First-principles data

Formula & Space group & Case & Theory & Remark & Result \\
\hline
otherwise H-terminated Si(001)-(2×1) & - & reaction F* + H* → HF(g) (recombinative desorption) at neighbouring atoms of two dimers in one row (Ge-F and Ge-H), in-plane supercell area 2.36 nm² & RPBE//r2SCAN+rVV10 & r2SCAN+rVV10 missed its lab check on barriers; a state with two lone dangling bonds may have a lower, spin-polarized form & activation energy E$_{a}$ 1.71 eV; E$_{a}$,rev (from adsorbed products) 0.26 eV; ΔE‡_overall, largest rise from any state to a subsequent one, desorption step included 1.71 eV \\
clean TiN(100) & - & reaction Ru(tmm)(CO)3 → Ru(tmm)(CO)2* + CO* (Ru(tmm)(CO)3 = tricarbonyl(trimethylenemethane)ruthenium) at a full inhibitor layer of 1-hexyne (bound by BuCCH → C6H9* + ½ H2; 5.6 per nm²), in-plane cell area 1.78 nm² & r2SCAN+rVV10 & not checked against measurements; a higher saddle may lie on the way; a spectator ligand has slipped on or left its metal; an unconfirmed saddle; the inhibitors move aside, over an unknown barrier & transition-state level, with the zero of energy at the separated reactants 2.15 eV; E$_{TS}$(inhibited) − E$_{TS}$(uninhibited), each at its best site 2.92 eV \\
Si (silicon) & - & vacancy–antimony complex ($\mathrm{Vac_{Si}}$–$\mathrm{Sb_{Si}}$), total magnetic moment 0 μB for q = +1 and 1 μB for q = 0 & DD-r2SCAN & the spin is unsure; such values missed their lab check & photoluminescence linewidth at 0 K for recombination of a conduction-band electron with the defect in charge state +1 0.11 eV \\
a-Si$_{3}$N$_{4}$ with 4.3 NH$_{2}$/nm² and 4.3 NH/nm² & - & reaction N-H* + MoF6 → N-MoF5* + HF, in-plane cell area 1.16 nm² & r2SCAN+rVV10 & its edge-sharing tetrahedra may be unusually reactive; one patch of a glass that a learned potential made; the slab has a lower form & newly formed Mo-N bond length in the product 1.89 Å \\
NiF2(110) & - & reaction Ni* + 2 F* + Sn(acac)2(g) → Ni vacancy + NiF(acac)(g) + SnF(acac)(g) at a top Ni atom (originally bonded to 5 F), 1.20 nm² cell & HSE06-D3(BJ)//r2SCAN+rVV10 & r2SCAN+rVV10 missed its lab check on which materials etch & ΔE$_{overall}$ per atom removed 4.10 eV \\
single F-for-O substitution in an amorphous oxide with cation composition In:Ga:Zn = 1:3:2 & - & Fermi level at E$_{c}$, reference states 1/2 F$_{2}$ and 1/2 O$_{2}$, first shell of the O site before defect formation: Ga 1.85 Å, In 2.06 Å, In 2.12 Å, Zn 2.47 Å & HSE06 (relaxed in HSE06) & a learned potential made the glass; not checked against measurements; one site in one model; the ion has left its site, so it's more like an interstitial near a neutral vacancy & formation energy in charge state -1 0.60 eV \\
gas-phase formation of Mo(CH$_{3}$O)F$_{5}$ and HF from MoF$_{6}$ and CH$_{3}$OH by protonolysis & - & - & r2SCAN-D4//ωB97X-D3(BJ) & the same calculation in ωB97M-V missed its lab check on transition metals' reaction enthalpies & ΔH$_{rxn}$ at 298 K -29.4 kJ/mol \\
amorphous InGaZnO$_{4}$ (a-InGaZnO$_{4}$) & - & O atom (bonded to 2 In and 2 Zn; 3.22 Å from the defect) at an O vacancy holding one H (charge -1; as H on metal; the missing O was bonded to 3 In and 1 Ga; nearest metals In at 1.6 Å, In at 1.8 Å, In at 2.2 Å, Zn at 3.5 Å and Ga at 3.6 Å) & LAK on r2SCAN geometries & such values missed their lab check; a learned potential made the glass; metals trap two of the electrons, and in HSE06 such forms are almost never as stable as charge +1 & ¹⁷O quadrupole coupling constant (C_Q) -2.25 MHz \\
decomposition of surface-bound N$_{2}$H$_{4}$ to surface-bound NH$_{2}$NH and hydrogen adatom on Cu(111) & - & - & harmonic transition-state theory on optB88-vdW//rev-vdW-DF2 & the same calculation in rev-vdW-DF2 missed its lab check on barriers & log10 of the forward rate constant in s⁻¹ at 200 °C 0.0; log10 of the forward rate constant in s⁻¹ at 300 °C 2.1; log10 of the forward rate constant in s⁻¹ at 400 °C 3.6; log10 of the reverse reaction rate per site in s⁻¹ at unit coverages and 300 °C 3.7; reactive sticking coefficient at 300 °C (log10) -6.9 \\
a free-standing (111) film of 5 cation layers cut from polar orthorhombic (Pca21) HfO2 & - & polar axis c, with 1 H2O taken up on each face and 1 × (H⁺ taken off on the positive face and H⁺ added on the negative face) per 45 Å² cell & r2SCAN+rVV10 & not checked against measurements & mean d(M–O_2c) at the P⁺ surface 2.02 Å; mean Bader charge of 2-coordinate oxygen at the positively polarised face -1.28 e; mean d(M–O_3c) at the P⁺ surface 2.16 Å; mean Bader charge of 3-coordinate oxygen at the positively polarised face -1.32 e; mean d(M–O_4c) at the P⁺ surface 2.18 Å; mean Bader charge of 4-coordinate oxygen at the positively polarised face -1.34 e \\
W(110) at a terrace loading of 8.0 F/nm² & - & etch step *WF3 + *F → WF4(g) (the W is an adatom, and takes F from the terrace), 1.13 nm² slab cell & r2SCAN+rVV10 & not checked against measurements & surface reaction energy before product desorption 0.15 eV \\
an isolated pair of neutral Ni and Tl atoms & - & lowest electronic state found, relative to the separate atoms & scalar-relativistic CCSD(T) & not checked against measurements; lacks spin-orbit coupling, which matters here & E$_{int}$ at R = 1.8 Å 3.705 eV; E$_{int}$ at R = 2 Å 0.329 eV; E$_{int}$ at R = 2.2 Å -1.218 eV \\
gas-phase electron-impact dissociative ionization Ni(NH$_{2}$)$_{2}$ + e⁻ → NH$_{2}$⁺ + Ni(NH$_{2}$) + 2e⁻ & - & - & ωB97M-V//ωB97X-D3(BJ) & not checked against measurements & minimum energy thermochemically required for the reaction at 0 K 14.40 eV \\
dissociation of adsorbed BH into adsorbed B and H on Rh(111) & - & - & optB88-vdW//rev-vdW-DF2 & the same calculation in rev-vdW-DF2 missed its lab check & activation barrier relative to the adsorbed reactant 0.57 eV \\
a-InZnO (In:Zn = 1:1) & - & O atom (bonded to 2 In and 2 Zn; 2.94 Å from the defect) at an O vacancy (charge 0; the missing O was bonded to 2 In and 3 Zn; nearest metals Zn at 1.7 Å, In at 2.0 Å, Zn at 2.2 Å, Zn at 2.6 Å and In at 2.6 Å) & r2SCAN & such values missed their lab check; a learned potential made the glass & ¹⁷O quadrupole coupling constant (C_Q) -3.96 MHz; electric field gradient asymmetry parameter 0.69 \\
Ti (titanium) & P6$_{3}$/mmc, no. 194 & B bound to a monovacancy, B coordinated by 12 Ti, vacancy formation energy included, B from B$_{2}$H$_{6}$ releasing H$_{2}$ & RPBE on rescaled r2SCAN geometries & not checked against measurements & solution energy E$_{sol}$ excluding zero-point energy 1.06 eV; ZPE-corrected solution energy (ZPE from r2SCAN) 0.67 eV \\
amorphous SiO$_{2}$ surface at a coverage of 4.1 Si-CH$_{3}$ groups per nm² & - & surface Si atom (bonded to 3 O, and to Cl of the adsorbate; 1.3 Å below the adsorbate-free surface's top heavy atom) beside reacted SiCl4 (split into Cl3Si (on O) and Cl (on Si)), 0.69 nm⁻² coverage & HSE06 ΔSCF on r2SCAN+rVV10 geometries & its lab check passed, but had no case like this; one small patch, and a learned potential made the glass; other products may be lower & E$_{B}$(Si 2p3/2) (adsorbate-free surface E$_{vac}$ = 0, calibrated to one experimental line) 108.11 eV; Si 2p3/2 binding energy shift relative to the substrate peak 0.01 eV \\
initially clean monoclinic ZrO$_{2}$($\bar{1}$11) with 0.8 × 10¹⁴ O atoms per cm² replaced, each by 2 Cl atoms & - & reaction O(surface) + 2 HCl(g) → 2 Cl(surface) + H2O(g), 1.33 nm² slab cell & r2SCAN+rVV10 & not checked against measurements & avg. reaction energy, zero to current coverage -2.45 eV \\
the reaction N(CH3)2* + O* → CH3NCH2* + OH* on Ru(0001) & - & - & harmonic transition-state theory on optB88-vdW//rev-vdW-DF2 & the same calculation in rev-vdW-DF2 missed its lab check on barriers & log10 of the forward rate coefficient in s⁻¹ per surface site at 200 °C, for unit coverages of the reactants -1.5; log10 of the forward rate coefficient in s⁻¹ per surface site at 300 °C, for unit coverages of the reactants 1.0; log10 of the forward rate coefficient in s⁻¹ per surface site at 400 °C, for unit coverages of the reactants 2.7; log10 of the reverse reaction rate per site in s⁻¹ at unit coverages and 300 °C 4.1 \\
gas-phase reaction SiH3Me → SiHMe + H2 & - & - & ωB97M(2)//PBE0-D3(BJ) & the same calculation in ωB97M-V missed its lab check & ΔH‡_298K for a single step 262.7 kJ/mol \\
ordered Hf$_{0.5}$Zr$_{0.5}$O$_{2}$ & Pc, no. 7 & vacancy–vacancy complex ($\mathrm{Vac_{O}}$–$\mathrm{Vac_{O}}$), polar orthorhombic phase, Hf and Zr in alternate (001) planes, charge +1, spin 1/2, on the O site with 1 Hf and 2 Zr at a mean 2.11 Å and the O site with 2 Hf and 2 Zr at a mean 2.19 Å, about C1 symmetry, nucleus: O with 2 Zr at 2.11 to 2.24 Å and 2 Hf at 2.20 to 2.24 Å, 4.54 Å from the atom with the most spin & DD-PBE0 on HSE06 geometries & - & isotropic ¹⁷O hyperfine constant A$_{iso}$ -8.56 MHz; b(¹⁷O) in A∥ = a + 2b -3.82 MHz; C$_{Q}$(¹⁷O) -0.69 MHz; Voronoi spin population of the atom 0.055 electrons \\
4H-silicon carbide & P6$_{3}$mc, no. 186 & magnesium interstitial defect, 4H polytype, charge state +2 & PBEsol & from a small supercell, whose images affect the defect strongly & d(Mg–Si) for the 4th–6th nearest Si atoms 2.47 Å; k$_{stretch}$(Mg–Si) for the 4th–6th nearest Si 6.5 eV/Å² \\
Σ3 (112)[1-10] symmetric tilt grain boundary in CsCl-type RhAl & - & - & r2SCAN & not checked against measurements & interfacial energy of the grain boundary 0.646 J/m^2; ΔV/A 0.18 Å \\
splitting of SiCl$_{3}$N(CH$_{3}$)$_{2}$* into N(CH$_{3}$)$_{2}$* and SiCl$_{3}$* on the NbSi$_{2}$(10$\bar{1}$2) surface with silicon as the outermost layer & - & - & RPBE//rev-vdW-DF2 & not checked against measurements & ΔE of reaction with adsorbates at infinite separation -0.53 eV \\